DFT results

PtTe, (10-10) film, about 7 Å thick
functional: PBEsol
work function: 4.57 eV

Sn4GeSeTe4 in Cm, neutral Ge interstitial, 30-atom cell, from the pure elements
functional: PBE
remark: doubtful: it includes the strain energy of another functional's geometry
formation energy: 2.73 eV